First-principles data

an isolated He⁰–Sr⁰ atom pair (lowest electronic state found, relative to the separated-atom limit) was studied in scalar-relativistic ωB97M-V (remark: not checked against measurements), where its interaction energy (1.3 Å apart) equals 8.977 eV, its interaction energy (1.4 Å apart) equals 6.343 eV, its interaction energy (1.5 Å apart) equals 4.491 eV, its interaction energy (1.6 Å apart) equals 3.203 eV, its interaction energy (1.8 Å apart) equals 1.704 eV and its interaction energy (2 Å apart) equals 0.996 eV.

the reaction N(CH3)2* + H2O* → HN(CH3)2* + OH* on Mo(111) was studied in harmonic transition-state theory on rev-vdW-DF2 (remark: this method missed its lab check on barriers), where its log10 of the forward rate constant in s⁻¹ (200 °C, per site at unit coverages) equals 9.4, its log10 of the forward rate constant in s⁻¹ (300 °C, per site at unit coverages) equals 9.8, its log10 of the forward rate constant in s⁻¹ (400 °C, per site at unit coverages) equals 10.1 and its log10 of the backward rate constant in s⁻¹ (300 °C, per site at unit coverages) equals 6.9.

Within rev-vdW-DF2, the band of the N-H stretch of weakly hydrogen-bonded NH2 bonded to Hf and Si (one mode per cell) at the reacting site before the step N-HfCl3* + NH3 → N-HfCl2(NH2)* + HCl (earlier: HfCl4 binds at N-H and loses Cl as HCl) on (0001)-oriented β-Si₃N₄ with 6.0 NH₂ and 6.0 NH surface species per nm² (simulation cell of 1.5 nm²) is found to have a mean length of the stretching bonds of 1.036 Å.

Within r2SCAN+rVV10 on rescaled rev-vdW-DF2 geometries, Si-terminated C54-TiSi₂(111) with one Ti atom 1.0 Å below the surface replaced by In (In relaxes to an off-site position, axes chosen so that a < b < c) (remark: the same calculation in rev-vdW-DF2 missed its lab check on pure metals; the clean surface is partly reconstructed) is found to have a substitution energy (In taken from gaseous InH3 minus 3/2 H2, Ti returned to solid Ti) of 0.26 eV and a segregation energy (from the like site 4.7 Å deep, negative if this site is favored) of -2.09 eV.